Calculated properties

We ran rev-vdW-DF2 on AlEt3 adsorbed on Mo(110), with half a layer of O in threefold hollows (2×1) (associative (non-dissociative) adsorption at 0.89 nm⁻²) (remark: at best metastable, as a reacted form is lower in r2SCAN+rVV10) and found that its closest bonding distance of adsorbate Al to surface O is 1.88 angstrom.